Task: estimate the DD-PBE0 on r²SCAN geometries result for an extra Zn atom in hydrogenated amorphous silicon nitride (SiN:H) with 20% H (Fermi level at mid-gap) (remark: not checked against measurements; the glass is a bond-switching model; no lower charge was tried; the guest binds to a flaw of the glass in some cells).
Answer: q of the most stable charge state 0.00 e

Task: estimate the HSE06 on r²SCAN geometries result for Na_i in amorphous WO3 (E_F = E_g/2 above the VBM) (remark: not checked against measurements; a learned potential made the glass).
Answer: q of the most stable charge state 1 e

Task: estimate the r²SCAN+rVV10 on r²SCAN geometries result for aluminum interstitial in hydrogenated silicon nitride glass (SiN:H), 20 at.% hydrogen (E_F = E_g/2 above the VBM) (remark: not checked against measurements; the glass is a bond-switching model; the guest binds to a flaw of the glass in some cells).
Answer: q of the most stable charge state 1 e

Task: estimate the HSE06 on r²SCAN geometries result for gallium interstitial in hydrogenated silicon nitride glass (SiN:H), 20 at.% hydrogen (E_F = E_g/2 above the VBM) (remark: not checked against measurements; the glass is a bond-switching model; the guest binds to a flaw of the glass in some cells).
Answer: q of the most stable charge state 1 e

Q: What does HSE06 on r²SCAN geometries give for an extra Sr atom in amorphous SiO2 (Fermi level at mid-gap) (remark: not checked against measurements; a learned potential made the glass)?
A: The q of the most stable charge state is 2 e.

Q: What does PBEsol on r²SCAN geometries give for an extra Ge atom in amorphous InGaZnO4 (Fermi level at mid-gap) (remark: not checked against measurements; a learned potential made the glass; the cell was lower at charge +3, which isn't counted)?
A: The q of the most stable charge state is 4 e.

Q: What does PBEsol on r²SCAN geometries give for an extra Li atom in organosilicate glass (SiCOH) whose bridges are one-quarter CH2 (E_F = E_g/2 above the VBM) (remark: not checked against measurements; the glass is a bond-switching model)?
A: The q of the most stable charge state is 1 e.

Q: What does r²SCAN+rVV10 on r²SCAN geometries give for an extra Rh atom in OSG (SiCOH) with a methyl group on every Si (E_F = E_g/2 above the VBM) (remark: not checked against measurements; the glass is a bond-switching model)?
A: The q of the most stable charge state is 0.00 e.

Q: What does HSE06 on r²SCAN geometries give for Zn interstitial at the As-core 90° Shockley partial dislocation in gallium arsenide (No. 216) (Burgers vector 1/6⟨112⟩, line along ⟨110⟩, glide plane (111), core structure: glide set, with the double-period reconstruction, one defect per 16.0 Å of line) (remark: not checked against measurements)?
A: The equilibrium charge state q at the dislocation core for E_F = E_VBM + E_g/2 is -2 e, the most stable charge state in the bulk with the Fermi level at mid-gap is 2 e and the bulk defect level (+2/0) above E_v is 0.78 eV.

Task: estimate the HSE06 on r²SCAN geometries result for Sn_Si at the 60° perfect dislocation in silicon (No. 227) (Burgers vector 1/2⟨110⟩, line along ⟨110⟩, glide plane (111), core structure: glide set, with a 5/7 ring and its core atoms paired along the line, one defect per 15.4 Å of line) (remark: not checked against measurements).
Answer: equilibrium charge state q at the dislocation core for E_F = E_VBM + E_g/2 0.00 e and most stable charge state in the bulk with the Fermi level at mid-gap 0.00 e

Task: estimate the r2SCAN meta-GGA result for an extra Cs atom in FSG dielectric (SiOF) (7% F) (E_F = E_g/2 above the VBM) (remark: not checked against measurements; the glass is a bond-switching model).
Answer: q of the most stable charge state 1 e

Task: estimate the PBEsol on r²SCAN geometries result for Al_i in amorphous Al2SiO5 (E_F = E_g/2 above the VBM) (remark: not checked against measurements; a learned potential made the glass).
Answer: q of the most stable charge state 3 e

Q: What does r2SCAN meta-GGA give for Ru_i in amorphous InGaZnO4 (E_F = E_g/2 above the VBM) (remark: not checked against measurements; a learned potential made the glass; the cell was lower at charge +3, which isn't counted)?
A: The q of the most stable charge state is 4 e.

Task: estimate the r²SCAN+rVV10 on r²SCAN geometries result for Li_i in amorphous Zn2SiO4 (E_F = E_g/2 above the VBM) (remark: not checked against measurements; a learned potential made the glass).
Answer: q of the most stable charge state 1 e

Task: estimate the HSE06 on r²SCAN geometries result for Ga_i in amorphous Si3N4 (E_F = E_g/2 above the VBM) (remark: not checked against measurements; a learned potential made the glass; the guest binds to a flaw of the glass in some cells).
Answer: q of the most stable charge state 1 e

Task: estimate the r2SCAN meta-GGA result for a single Sn impurity atom in amorphous BN with sp² bonding (E_F = E_g/2 above the VBM) (remark: not checked against measurements; the glass is a bond-switching model; no lower charge was tried; the guest binds to a flaw of the glass in some cells; an electronic state is unsure).
Answer: q of the most stable charge state 0.00 e

Task: estimate the DD-PBE0 on r²SCAN geometries result for Mo_i in amorphous Zr2Al2O7 (E_F = E_g/2 above the VBM) (remark: not checked against measurements; a learned potential made the glass).
Answer: q of the most stable charge state 3 e

Q: What does PBEsol on r²SCAN geometries give for an extra K atom in amorphous Al2O3 (Fermi level at mid-gap) (remark: not checked against measurements; a learned potential made the glass)?
A: The q of the most stable charge state is 1 e.

Task: estimate the HSE06 on r²SCAN geometries result for an extra Pb atom in porous organosilicate glass (SiCOH) with two methyl groups to three Si (Fermi level at mid-gap) (remark: not checked against measurements; the glass is a bond-switching model; a higher charge may be more stable).
Answer: q of the most stable charge state 1 e

Q: What does r²SCAN+rVV10 on r²SCAN geometries give for one extra Mo atom in carbon-doped silicon oxide (SiCOH) with a 1:3 methyl-to-Si ratio (E_F = E_g/2 above the VBM) (remark: not checked against measurements; the glass is a bond-switching model; a higher charge may be more stable)?
A: The q of the most stable charge state is 1 e.

Q: What does PBEsol on r²SCAN geometries give for Ga_i in amorphous SiO2 (E_F = E_g/2 above the VBM) (remark: not checked against measurements; a learned potential made the glass)?
A: The q of the most stable charge state is 1 e.

Task: estimate the HSE06 on r²SCAN geometries result for Ga on Al's site at the threading screw (c-type) dislocation in AlN (P63mc) (Burgers vector [0001], line along [0001], lowest core structure found, one defect per 10.0 Å of line) (remark: not checked against measurements).
Answer: equilibrium charge state q at the dislocation core for E_F = E_VBM + E_g/2 0.00 e, most stable charge state in the bulk with the Fermi level at mid-gap 0.00 e and charge transition level ε(0/-2) at the dislocation core, relative to the bulk VBM 3.70 eV

Task: estimate the HSE06 on r²SCAN geometries result for one excess Ga atom in hydrogenated a-Si with 10% H (E_F = E_g/2 above the VBM) (remark: not checked against measurements; a learned potential made the glass; the cell was lower at charge 0, which isn't counted).
Answer: q of the most stable charge state 1 e

Q: What does DD-PBE0 on r²SCAN geometries give for an extra Cu atom in amorphous SiOₓ with x = 1.75 (Fermi level at mid-gap) (remark: not checked against measurements; the glass is a bond-switching model)?
A: The q of the most stable charge state is 1 e.

Q: What does r²SCAN+rVV10 on r²SCAN geometries give for an extra Al atom in amorphous sp²-bonded BN (Fermi level at mid-gap) (remark: not checked against measurements; the glass is a bond-switching model)?
A: The q of the most stable charge state is 1 e.

Q: What does r²SCAN+rVV10 on r²SCAN geometries give for an extra Co atom in amorphous Si3N4 (Fermi level at mid-gap) (remark: not checked against measurements; a learned potential made the glass; the guest binds to a flaw of the glass in some cells)?
A: The q of the most stable charge state is 0.00 e.

Q: What does HSE06 on r²SCAN geometries give for an added Mo atom in a-SiBCN (8% H) (E_F = E_g/2 above the VBM) (remark: not checked against measurements; the glass is a bond-switching model; no lower charge was tried; the guest binds to a flaw of the glass in some cells)?
A: The q of the most stable charge state is 0.00 e.

Q: What does DD-PBE0 on r²SCAN geometries give for an extra Sr atom in organosilicate glass (SiCOH) whose bridges are one-quarter CH2 (E_F = E_g/2 above the VBM) (remark: not checked against measurements; the glass is a bond-switching model)?
A: The q of the most stable charge state is 2 e.

Task: estimate the PBEsol on r²SCAN geometries result for an added K atom in a-SiOCN (11% H) (E_F = E_g/2 above the VBM) (remark: not checked against measurements; the glass is a bond-switching model).
Answer: q of the most stable charge state 1 e

Task: estimate the r²SCAN+rVV10 on r²SCAN geometries result for an extra Zn atom in phosphosilicate glass with one P to eight Si (E_F = E_g/2 above the VBM) (remark: not checked against measurements; the glass is a bond-switching model; no lower charge was tried).
Answer: q of the most stable charge state 0.00 e

Task: estimate the HSE06 on r²SCAN geometries result for an extra Ga atom in porous OSG (SiCOH) with CH3:Si = 2:3 (E_F = E_g/2 above the VBM) (remark: not checked against measurements; the glass is a bond-switching model).
Answer: q of the most stable charge state 1 e

Q: What does HSE06 on r²SCAN geometries give for K_i in amorphous InGaZnO4 (E_F = E_g/2 above the VBM) (remark: not checked against measurements; a learned potential made the glass)?
A: The q of the most stable charge state is 1 e.